First-principles data

We ran HSE on PtBa$_3$O$_4$ (I4/mmm) and found that its theoretical band gap E$_g$ is 3.05 eV.

We ran HSE on Ru$_2$Sb$_2$O$_7$ (Fd$\bar{3}$m) and found that its theoretical band gap E$_g$ is 0.62 eV.

We ran HSE on Cs2HgAlBr5 (I4mm) and found that its theoretical band gap E$_g$ is 3.94 eV.

We ran r²SCAN on Pt$_2$Mg$_2$Sr (I4/mmm) and found that its theoretical band gap E$_g$ is 0.00 eV.

When UNiNaSe$_3$ (Cmcm) is calculated with HSE, the theoretical band gap E$_g$ is 1.31 eV.

When PtMn$_2$S$_6$ (C2/m) is calculated with r²SCAN+rVV10, the theoretical band gap E$_g$ is 0.79 eV.

We ran HSE on GaScSr$_2$Te$_5$ (Cmc2$_1$) and found that its theoretical band gap E$_g$ is 1.31 eV.

We ran HSE on NiLaO$_3$ (Imma) and found that its theoretical band gap E$_g$ is 0.00 eV. Experimentally, NiLaO3 (phase not stated) has a band gap of 0 eV (metallic, no gap).